Relaxed structures from a DFT study of interstitial Cu at the Ga core of the 30° Shockley partial in GaSb (F-43m)

They can include metastable forms and reference structures, such as a clean host or a free molecule. Learned potentials proposed many of the starting structures, and made any amorphous part.

The defect in the dipole's cell (CuGa288Sb288, charge +2), relaxed in r2SCAN:
577
Lattice="23.1983 -21.2788 1.0439 21.9976 21.2788 -0.9209 0 0 17.3492" pbc="T T T"
Sb 13.517 10.178 -0.39
Ga 31.074 11.067 -0.313
Sb 18.604 6.638 -0.2
Sb 26.126 6.626 -0.168
Ga 21.113 7.511 -0.166
Ga 28.62 7.507 -0.226
Sb 21.085 10.168 -0.18
Sb 28.59 10.158 -0.23
Ga 23.591 11.047 -0.175
Ga 16.042 11.05 -0.249
Sb 16.071 13.718 -0.221
Ga 26.093 14.588 -0.168
Ga 18.67 3.983 -0.128
Ga 26.197 3.974 -0.11
Sb 23.593 13.704 -0.136
Ga 18.594 14.593 -0.147
Sb 26.12 17.245 -0.087
Sb 18.657 17.253 -0.055
Ga 23.826 0.433 0.049
Ga 21.181 18.155 -0.029
Sb 14.018 -0.481 0.149
Ga 16.461 0.45 0.058
Ga 29.045 -3.094 0.246
Ga 14.036 -3.144 0.305
Sb 34.213 -3.884 0.416
Ga 11.609 -6.826 0.502
Ga 34.201 -6.571 0.529
Sb 11.627 -4.213 0.509
Sb 9.078 -7.581 0.639
Ga 6.608 -3.13 0.77
Ga 36.753 -3.048 0.91
Sb 6.651 -0.452 0.932
Ga 4.215 0.483 1.047
Sb 44.604 -0.458 1.182
Ga 42.132 0.45 1.245
Sb 4.569 3.123 1.306
Sb 36.939 -0.402 1.369
Ga 7.124 3.99 1.374
Sb 7.18 6.651 1.479
Ga 37.324 4.067 1.614
Sb 37.358 6.702 1.658
Ga 9.717 7.497 1.692
Sb 12.36 3.045 1.83
Sb 34.834 3.244 1.812
Ga 32.36 7.566 1.798
Sb 32.341 10.204 1.827
Ga 12.255 11.087 1.753
Ga 14.866 3.975 1.948
Sb 14.811 6.635 1.861
Sb 29.885 6.64 1.934
Sb 17.311 10.175 1.932
Ga 27.339 11.038 1.948
Sb 10.367 -0.674 2.003
Ga 29.941 3.987 1.996
Sb 22.371 6.626 2.012
Ga 17.328 7.515 1.953
Ga 24.872 7.505 2.002
Sb 24.84 10.16 1.99
Ga 19.826 11.052 1.986
Sb 19.842 13.712 2.026
Sb 27.331 13.689 1.982
Ga 22.352 14.596 2.043
Sb 32.523 -0.432 2.101
Sb 19.94 3.092 2.065
Sb 27.459 3.091 2.062
Ga 22.441 3.972 2.075
Sb 22.403 17.254 2.134
Ga 24.91 18.153 2.109
Sb 25.129 -0.453 2.209
Ga 20.095 0.443 2.241
Ga 27.619 0.438 2.161
Ga 22.772 -17.263 2.348
Sb 17.609 -0.449 2.288
Ga 12.735 0.438 2.262
Sb 20.268 -18.164 2.381
Sb 22.837 -14.608 2.433
Ga 25.348 -13.724 2.443
Ga 22.83 -6.641 2.441
Sb 22.765 -3.986 2.37
Ga 17.753 -3.103 2.396
Ga 25.266 -3.105 2.371
Ga 17.854 -13.703 2.495
Sb 17.855 -11.055 2.523
Sb 25.369 -11.065 2.475
Ga 20.354 -10.174 2.475
Ga 27.885 -10.189 2.52
Sb 20.329 -7.521 2.458
Sb 27.875 -7.529 2.494
Ga 15.314 -6.661 2.537
Sb 15.271 -4.007 2.482
Sb 30.318 -3.984 2.459
Ga 32.81 -3.051 2.48
Ga 30.39 -6.644 2.568
Ga 10.336 -3.263 2.614
Ga 34.82 0.716 2.563
Sb 32.941 -11.1 2.684
Ga 12.85 -10.22 2.662
Sb 12.834 -7.578 2.694
Sb 35.481 -7.506 2.73
Ga 7.825 -6.713 2.825
Sb 7.841 -4.071 2.885
Ga 38.012 -6.664 2.984
Ga 8.112 0.454 2.992
Sb 38.06 -3.994 3.05
Ga 40.616 -3.126 3.168
Sb 3.051 -0.458 3.22
Ga 0.58 0.459 3.288
Sb 40.899 -0.472 3.4
Ga 38.435 0.409 3.433
Sb 8.433 3.069 3.529
Sb 38.54 3.091 3.729
Ga 36.115 7.562 3.848
Ga 10.999 3.883 3.923
Sb 10.995 6.574 3.893
Sb 13.518 10.176 3.949
Ga 33.626 4.173 3.982
Sb 33.593 6.779 3.98
Ga 13.515 7.496 4.004
Ga 31.092 11.055 4.02
Sb 18.597 6.63 4.139
Ga 28.632 7.518 4.109
Sb 28.597 10.169 4.106
Ga 16.04 11.055 4.088
Sb 16.065 13.724 4.122
Sb 16.15 3.09 4.16
Sb 31.206 3.104 4.151
Ga 18.664 3.973 4.213
Ga 26.2 3.973 4.225
Sb 26.138 6.627 4.167
Ga 21.107 7.508 4.172
Sb 21.086 10.166 4.156
Ga 23.592 11.049 4.162
Sb 23.604 13.708 4.199
Ga 18.588 14.596 4.198
Ga 26.107 14.595 4.168
Sb 26.157 17.255 4.246
Ga 31.273 0.428 4.257
Sb 23.71 3.088 4.254
Sb 18.64 17.256 4.298
Ga 21.161 18.154 4.314
Sb 28.808 -0.451 4.386
Sb 21.393 -0.449 4.396
Ga 16.292 0.445 4.427
Ga 23.879 0.437 4.371
Sb 24.002 -18.158 4.513
Ga 26.524 -17.258 4.526
Ga 21.507 -3.102 4.529
Sb 13.791 -0.476 4.543
Ga 19.029 -17.269 4.567
Sb 19.086 -14.612 4.646
Sb 26.598 -14.602 4.616
Ga 21.587 -13.722 4.609
Sb 21.6 -11.065 4.642
Ga 24.107 -10.183 4.64
Sb 24.087 -7.526 4.62
Ga 26.597 -6.651 4.647
Ga 19.076 -6.644 4.628
Sb 19.016 -3.991 4.562
Sb 26.533 -3.995 4.565
Ga 14.009 -3.126 4.645
Ga 29.035 -3.097 4.597
Ga 29.123 -13.724 4.681
Sb 29.157 -11.059 4.704
Ga 16.607 -10.18 4.702
Sb 16.583 -7.531 4.691
Sb 34.179 -3.916 4.712
Sb 14.12 -11.085 4.797
Ga 31.684 -10.184 4.826
Sb 31.693 -7.5 4.77
Ga 11.547 -6.651 4.847
Ga 34.239 -6.643 4.892
Sb 11.522 -3.981 4.86
Sb 9.072 -7.575 4.976
Ga 6.669 -3.143 5.1
Ga 34.953 0.776 5.068
Sb 6.917 -0.476 5.209
Ga 36.9 -3.117 5.261
Ga 4.419 0.455 5.336
Sb 44.508 -0.456 5.555
Ga 42.032 0.458 5.641
Sb 4.597 3.112 5.632
Cu 34.952 -1.614 5.749
Sb 37.297 -0.432 5.708
Ga 7.139 3.981 5.692
Sb 7.192 6.645 5.804
Ga 37.349 4.057 5.92
Sb 37.366 6.695 5.993
Ga 9.724 7.496 6.022
Sb 34.87 3.207 6.085
Ga 12.257 11.08 6.093
Sb 12.321 3.026 6.187
Sb 14.798 6.618 6.204
Ga 32.353 7.575 6.182
Sb 32.339 10.21 6.185
Ga 14.846 3.951 6.293
Ga 29.932 3.985 6.302
Sb 22.374 6.626 6.346
Sb 29.879 6.64 6.274
Ga 17.318 7.504 6.291
Ga 24.874 7.504 6.334
Sb 17.308 10.167 6.266
Sb 24.839 10.158 6.326
Ga 19.825 11.044 6.322
Ga 27.338 11.033 6.287
Sb 27.325 13.684 6.326
Sb 32.696 -0.38 6.398
Sb 19.946 3.092 6.4
Sb 27.452 3.091 6.403
Ga 22.445 3.972 6.411
Sb 19.846 13.705 6.359
Ga 22.356 14.595 6.374
Ga 24.919 18.158 6.431
Ga 20.122 0.443 6.537
Ga 27.576 0.439 6.547
Sb 22.412 17.254 6.459
Sb 17.643 -0.454 6.558
Sb 25.098 -0.457 6.575
Sb 20.25 -18.158 6.728
Ga 22.76 -17.261 6.691
Sb 22.762 -3.988 6.713
Ga 17.755 -3.107 6.719
Ga 25.262 -3.108 6.716
Sb 22.83 -14.606 6.774
Ga 17.859 -13.705 6.829
Ga 25.341 -13.717 6.783
Sb 25.369 -11.059 6.813
Ga 20.354 -10.176 6.816
Sb 20.326 -7.522 6.802
Sb 27.881 -7.521 6.831
Ga 22.827 -6.643 6.783
Sb 15.274 -4.011 6.801
Sb 30.335 -3.973 6.806
Ga 12.569 0.421 6.762
Sb 17.855 -11.056 6.863
Ga 27.886 -10.183 6.861
Ga 15.32 -6.665 6.862
Ga 30.4 -6.638 6.914
Ga 32.845 -3.063 6.859
Sb 32.942 -11.102 7.022
Ga 12.849 -10.223 6.963
Sb 12.838 -7.583 6.958
Sb 35.487 -7.515 7.109
Ga 10.306 -3.259 7.138
Ga 7.819 -6.724 7.169
Ga 38.018 -6.665 7.339
Sb 7.817 -4.085 7.258
Sb 38.07 -4 7.471
Ga 40.607 -3.111 7.525
Sb 3.107 -0.45 7.478
Ga 7.939 0.48 7.497
Ga 0.632 0.46 7.564
Sb 10.291 -0.667 7.75
Sb 40.77 -0.445 7.805
Sb 8.394 3.091 7.885
Ga 38.298 0.523 8.017
Sb 38.518 3.171 8.101
Sb 10.984 6.581 8.235
Ga 36.112 7.565 8.183
Ga 10.977 3.895 8.272
Ga 33.632 4.008 8.32
Sb 33.628 6.664 8.302
Ga 13.509 7.496 8.343
Sb 13.518 10.174 8.29
Sb 28.591 10.156 8.445
Ga 16.044 11.045 8.426
Ga 31.074 11.066 8.36
Sb 16.168 3.087 8.495
Sb 31.17 3.116 8.482
Ga 18.67 3.983 8.547
Sb 18.603 6.637 8.474
Sb 26.126 6.625 8.507
Ga 21.113 7.511 8.508
Ga 28.621 7.505 8.45
Sb 21.085 10.168 8.495
Ga 23.591 11.047 8.499
Sb 16.077 13.711 8.463
Sb 23.592 13.705 8.538
Ga 18.598 14.593 8.53
Ga 26.092 14.589 8.506
Ga 31.409 0.477 8.61
Sb 23.706 3.085 8.594
Ga 26.197 3.973 8.567
Sb 26.12 17.245 8.587
Sb 18.668 17.253 8.626
Ga 21.188 18.155 8.647
Sb 21.339 -0.45 8.745
Sb 28.915 -0.449 8.684
Ga 16.461 0.45 8.732
Ga 23.828 0.432 8.724
Sb 24.013 -18.158 8.84
Sb 14.018 -0.482 8.824
Ga 19.031 -17.255 8.92
Ga 26.534 -17.262 8.85
Sb 26.602 -14.605 8.944
Sb 19 -3.987 8.901
Sb 26.545 -3.987 8.903
Ga 21.494 -3.102 8.868
Ga 29.053 -3.097 8.948
Sb 19.085 -14.601 8.99
Ga 21.587 -13.718 8.951
Ga 29.129 -13.736 9.011
Sb 21.605 -11.061 8.981
Sb 29.157 -11.069 9.04
Ga 16.594 -10.185 9.041
Ga 24.111 -10.179 8.979
Sb 16.566 -7.533 9.032
Sb 24.095 -7.523 8.957
Ga 19.061 -6.642 8.968
Ga 26.606 -6.645 8.984
Ga 14.035 -3.144 8.979
Sb 14.096 -11.065 9.133
Sb 31.688 -7.509 9.112
Sb 34.224 -3.887 9.105
Ga 31.68 -10.188 9.164
Ga 11.609 -6.827 9.175
Ga 34.203 -6.575 9.223
Sb 11.626 -4.214 9.182
Sb 9.078 -7.582 9.313
Ga 6.608 -3.129 9.444
Ga 36.77 -3.039 9.611
Sb 6.651 -0.452 9.606
Ga 4.215 0.483 9.72
Sb 44.602 -0.457 9.858
Ga 42.13 0.452 9.929
Sb 4.568 3.123 9.98
Ga 7.124 3.989 10.048
Sb 36.931 -0.397 10.102
Sb 7.18 6.65 10.154
Ga 37.318 4.073 10.309
Sb 37.356 6.706 10.34
Ga 9.717 7.497 10.367
Ga 12.255 11.09 10.429
Sb 12.359 3.045 10.505
Sb 34.837 3.223 10.51
Sb 14.811 6.634 10.537
Ga 32.361 7.564 10.472
Sb 32.341 10.203 10.499
Ga 14.866 3.974 10.623
Sb 29.886 6.635 10.608
Ga 17.328 7.514 10.629
Sb 17.312 10.173 10.609
Ga 27.339 11.038 10.621
Sb 10.367 -0.674 10.677
Sb 19.94 3.092 10.739
Sb 27.459 3.089 10.738
Ga 22.44 3.972 10.749
Ga 29.942 3.98 10.681
Sb 22.371 6.626 10.686
Ga 24.872 7.506 10.676
Sb 24.84 10.16 10.664
Ga 19.826 11.051 10.661
Sb 19.842 13.711 10.702
Sb 27.331 13.689 10.655
Ga 22.352 14.596 10.718
Sb 32.535 -0.445 10.829
Ga 27.622 0.436 10.839
Sb 22.405 17.254 10.811
Ga 24.911 18.153 10.784
Sb 25.131 -0.454 10.882
Ga 12.735 0.437 10.937
Ga 20.095 0.443 10.915
Ga 22.772 -17.262 11.024
Sb 22.765 -3.986 11.045
Ga 25.266 -3.106 11.05
Sb 17.608 -0.449 10.962
Sb 20.269 -18.162 11.062
Sb 22.837 -14.607 11.109
Ga 25.348 -13.724 11.118
Sb 20.329 -7.521 11.133
Ga 22.83 -6.64 11.116
Ga 17.752 -3.103 11.07
Ga 17.853 -13.702 11.174
Sb 17.855 -11.054 11.199
Sb 25.37 -11.065 11.15
Ga 20.354 -10.174 11.151
Ga 27.884 -10.189 11.196
Sb 27.875 -7.529 11.169
Ga 15.314 -6.661 11.211
Sb 15.271 -4.007 11.156
Sb 30.348 -3.984 11.151
Ga 32.858 -3.066 11.205
Ga 12.849 -10.22 11.336
Ga 30.389 -6.644 11.252
Ga 10.336 -3.263 11.288
Sb 32.941 -11.101 11.361
Sb 12.834 -7.579 11.367
Sb 35.477 -7.507 11.42
Ga 34.814 0.717 11.353
Ga 7.825 -6.713 11.498
Sb 7.84 -4.07 11.559
Ga 38.009 -6.659 11.658
Sb 38.067 -3.996 11.748
Ga 8.111 0.454 11.666
Ga 40.615 -3.126 11.841
Sb 3.054 -0.458 11.893
Ga 0.583 0.458 11.962
Sb 40.894 -0.471 12.078
Ga 38.429 0.399 12.19
Sb 8.433 3.069 12.203
Sb 38.543 3.089 12.412
Ga 36.111 7.568 12.527
Ga 10.999 3.883 12.597
Sb 10.995 6.574 12.568
Sb 13.517 10.177 12.625
Ga 33.624 4.177 12.665
Sb 33.59 6.782 12.655
Ga 13.514 7.497 12.679
Ga 31.092 11.056 12.693
Sb 16.15 3.09 12.835
Sb 31.208 3.095 12.831
Sb 18.597 6.63 12.814
Sb 26.138 6.627 12.841
Ga 21.107 7.508 12.847
Ga 28.632 7.519 12.781
Sb 21.086 10.166 12.832
Sb 28.597 10.17 12.779
Ga 23.592 11.049 12.837
Ga 16.038 11.057 12.763
Sb 16.06 13.725 12.797
Ga 26.108 14.595 12.842
Sb 23.709 3.089 12.928
Ga 18.664 3.973 12.888
Ga 26.199 3.973 12.901
Sb 23.604 13.708 12.874
Ga 18.584 14.595 12.872
Sb 26.158 17.255 12.922
Ga 23.878 0.438 13.044
Ga 31.27 0.416 12.989
Sb 18.64 17.254 12.971
Ga 21.159 18.153 12.99
Sb 28.803 -0.455 13.062
Sb 21.392 -0.449 13.069
Ga 16.292 0.445 13.101
Sb 24.003 -18.158 13.188
Ga 19.026 -17.266 13.246
Ga 26.525 -17.259 13.2
Sb 19.015 -3.99 13.236
Sb 26.538 -3.995 13.239
Ga 21.505 -3.102 13.203
Sb 13.791 -0.476 13.218
Sb 19.088 -14.61 13.323
Sb 26.598 -14.603 13.291
Ga 21.588 -13.721 13.285
Sb 21.601 -11.064 13.317
Ga 24.107 -10.183 13.314
Sb 24.087 -7.526 13.295
Ga 26.597 -6.651 13.322
Ga 19.076 -6.643 13.303
Ga 14.009 -3.125 13.32
Ga 29.043 -3.1 13.279
Ga 29.121 -13.725 13.356
Sb 29.156 -11.061 13.379
Ga 16.606 -10.178 13.378
Sb 16.583 -7.53 13.366
Sb 31.696 -7.505 13.444
Sb 34.247 -3.886 13.437
Sb 14.119 -11.08 13.473
Ga 31.681 -10.182 13.501
Ga 11.547 -6.651 13.521
Ga 34.216 -6.572 13.547
Sb 11.521 -3.981 13.534
Sb 9.072 -7.575 13.649
Ga 6.67 -3.143 13.776
Ga 36.814 -3.083 13.919
Sb 6.918 -0.477 13.884
Ga 34.9 0.705 13.863
Ga 4.42 0.455 14.011
Sb 44.516 -0.458 14.228
Ga 42.041 0.452 14.31
Sb 4.597 3.112 14.307
Sb 37.183 -0.464 14.366
Ga 7.139 3.981 14.367
Sb 7.192 6.645 14.479
Ga 37.346 4.069 14.591
Sb 37.367 6.703 14.669
Ga 9.724 7.497 14.697
Sb 34.877 3.204 14.751
Ga 12.254 11.093 14.765
Sb 12.321 3.026 14.862
Sb 14.798 6.619 14.879
Sb 29.877 6.645 14.947
Ga 32.35 7.582 14.854
Sb 17.307 10.168 14.941
Sb 32.338 10.216 14.859
Ga 14.846 3.951 14.968
Ga 29.931 3.992 14.972
Sb 22.375 6.626 15.021
Ga 17.318 7.506 14.966
Ga 24.875 7.504 15.008
Sb 24.84 10.158 15.001
Ga 19.824 11.045 14.997
Ga 27.338 11.033 14.96
Sb 19.845 13.705 15.033
Sb 27.326 13.683 15
Ga 22.355 14.594 15.049
Sb 32.745 -0.378 15.082
Sb 19.946 3.093 15.075
Sb 27.452 3.092 15.076
Ga 22.445 3.972 15.086
Sb 22.411 17.253 15.135
Ga 24.918 18.158 15.107
Sb 17.643 -0.454 15.233
Sb 25.092 -0.456 15.249
Ga 20.123 0.443 15.211
Ga 27.568 0.439 15.218
Sb 20.253 -18.162 15.401
Ga 22.76 -17.261 15.366
Sb 22.831 -14.606 15.448
Sb 22.76 -3.988 15.386
Ga 17.754 -3.106 15.394
Ga 25.259 -3.108 15.384
Ga 12.569 0.422 15.437
Ga 17.859 -13.7 15.504
Ga 25.342 -13.715 15.457
Sb 17.857 -11.052 15.538
Sb 25.371 -11.058 15.487
Ga 20.355 -10.173 15.491
Ga 27.887 -10.179 15.535
Sb 20.326 -7.521 15.477
Sb 27.884 -7.518 15.504
Ga 15.32 -6.663 15.537
Ga 22.827 -6.642 15.458
Sb 15.274 -4.01 15.476
Sb 30.368 -3.96 15.476
Ga 32.879 -3.015 15.51
Ga 12.849 -10.219 15.639
Sb 12.838 -7.58 15.633
Ga 30.401 -6.626 15.58
Sb 32.943 -11.101 15.695
Sb 35.472 -7.505 15.756
Ga 7.82 -6.725 15.843
Ga 10.307 -3.259 15.813
Sb 7.818 -4.085 15.933
Ga 38.001 -6.657 16.006
Sb 38.046 -3.992 16.11
Ga 40.589 -3.116 16.191
Sb 3.11 -0.451 16.154
Ga 0.636 0.459 16.238
Ga 7.939 0.48 16.172
Sb 10.291 -0.667 16.425
Sb 40.779 -0.453 16.471
Ga 38.301 0.494 16.597
Sb 8.394 3.091 16.56
Sb 38.517 3.149 16.756
Ga 10.978 3.895 16.947
Sb 10.984 6.581 16.909
Ga 36.11 7.571 16.855
Ga 33.634 4.024 16.959
Sb 33.624 6.676 16.977
Ga 13.508 7.499 17.017
Ga 31.391 0.49 17.208
Sb 16.169 3.087 17.17
Sb 31.171 3.13 17.151
Sb 23.705 3.086 17.268
Sb 21.338 -0.449 17.421
Sb 28.905 -0.444 17.356
Sb 24.014 -18.159 17.515
Ga 26.535 -17.262 17.525
Ga 21.494 -3.102 17.542
Ga 19.025 -17.262 17.588
Sb 26.603 -14.605 17.618
Ga 21.585 -13.72 17.625
Sb 24.096 -7.523 17.631
Ga 19.062 -6.641 17.642
Sb 19.001 -3.987 17.576
Sb 26.541 -3.986 17.57
Sb 19.084 -14.606 17.662
Ga 29.129 -13.736 17.685
Sb 21.605 -11.063 17.655
Sb 29.157 -11.068 17.713
Ga 16.595 -10.182 17.715
Ga 24.111 -10.18 17.653
Sb 16.567 -7.531 17.707
Ga 26.606 -6.644 17.656
Sb 14.097 -11.061 17.808
Ga 31.68 -10.187 17.835
Sb 31.687 -7.508 17.778
